{"formula": "trigonal InAl4BAs6", "sg": "P3m1", "xc": "DFT (PBEsol)", "elastic stiffness c44 [GPa]": 33.90, "Hill-averaged Poisson ratio": 0.282, "empirically predicted hardness H_V [GPa]": 5.606, "v_L (polycrystal) [km s⁻¹]": 5.363, "aggregate shear-wave velocity V_S [km s⁻¹]": 2.956, "Debye temperature derived from elastic moduli [K]": 348.7}
{"formula": "rhombohedral In7NSb6", "sg": "R3m", "xc": "optB88-vdW", "density of states within about 0.4 eV of the Fermi energy [states/eV per atom]": 0.151}